DFT results

r2SCAN meta-GGA run on Y₂Cu₅Zn₅ (Pmmm) finished: Cu–Zn nearest-neighbor distance = 2.50 Å, nearest-neighbour spacing d(Zn–Zn) = 2.55 Å, Y–Zn nearest-neighbor distance = 2.93 Å
r2SCAN meta-GGA run on SrFe₂PN (Cmcm) finished: Fe–N nearest-neighbor distance = 1.85 Å, Fe–P nearest-neighbor distance = 2.43 Å, Sr–N nearest-neighbor distance = 2.62 Å
r2SCAN meta-GGA run on CsMgRhF₆ (Imma) finished: Mg–F nearest-neighbor distance = 1.93 Å, Rh–F nearest-neighbor distance = 1.97 Å, Cs–F nearest-neighbor distance = 3.12 Å
r2SCAN meta-GGA run on Hf₂P (Pnnm) finished: Hf–P nearest-neighbor distance = 2.59 Å
r2SCAN+rVV10 run on C₄H₁₀N₄O₂ (P2₁/c) finished: H–O nearest-neighbor distance = 0.99 Å, H–N nearest-neighbor distance = 1.01 Å, C–H nearest-neighbor distance = 1.10 Å, C–N nearest-neighbor distance = 1.29 Å
r2SCAN meta-GGA run on SrRh₂Zn₂B (P4/mmm) finished: Rh–B nearest-neighbor distance = 2.07 Å, Rh–Zn nearest-neighbor distance = 2.59 Å, Sr–B nearest-neighbor distance = 2.89 Å
r2SCAN meta-GGA run on ZrTiSe (P4/nmm) finished: Zr–Se nearest-neighbor distance = 2.73 Å, Ti–Se nearest-neighbor distance = 2.75 Å
r2SCAN meta-GGA run on Nb2Mn3Pd (Ama2) finished: nearest-neighbour spacing d(Mn–Mn) = 2.39 Å, Mn–Pd nearest-neighbor distance = 2.53 Å, Nb–Mn nearest-neighbor distance = 2.89 Å
r2SCAN meta-GGA run on BaZn2Si2 (I4/mmm) finished: nearest-neighbour spacing d(Si–Si) = 2.44 Å, Zn–Si nearest-neighbor distance = 2.60 Å, Ba–Zn nearest-neighbor distance = 3.38 Å
r2SCAN meta-GGA run on NbNiP₈ (P-31c) finished: nearest-neighbour spacing d(P–P) = 2.23 Å, Ni–P nearest-neighbor distance = 2.31 Å, Nb–P nearest-neighbor distance = 2.59 Å
r2SCAN+rVV10 run on Na2BaCaCl6 (R3) finished: Na–Cl nearest-neighbor distance = 2.70 Å, Ca–Cl nearest-neighbor distance = 2.74 Å, Ba–Cl nearest-neighbor distance = 3.01 Å
r2SCAN meta-GGA run on Y₆MgRu₅ (Immm) finished: Y–Ru nearest-neighbor distance = 2.91 Å, Y–Mg nearest-neighbor distance = 3.06 Å
r2SCAN meta-GGA run on Ba₂AuGa₃Sn₄ (P-4m2) finished: Ga–Sn nearest-neighbor distance = 2.72 Å, Au–Sn nearest-neighbor distance = 2.83 Å, Ba–Au nearest-neighbor distance = 3.58 Å
r2SCAN meta-GGA run on Y5Fe2Ag (I4/mcm) finished: nearest-neighbour spacing d(Fe–Fe) = 2.29 Å, Y–Fe nearest-neighbor distance = 2.99 Å, Y–Ag nearest-neighbor distance = 3.18 Å
r2SCAN meta-GGA run on Ca₅Pd₂Au₂ (Cmce) finished: nearest-neighbour spacing d(Pd–Pd) = 2.73 Å, Ca–Au nearest-neighbor distance = 3.04 Å, Ca–Pd nearest-neighbor distance = 3.06 Å
r2SCAN meta-GGA run on Y₁₂Co₅Bi (Immm) finished: nearest-neighbour spacing d(Co–Co) = 2.16 Å, Y–Co nearest-neighbor distance = 2.73 Å, Y–Bi nearest-neighbor distance = 3.46 Å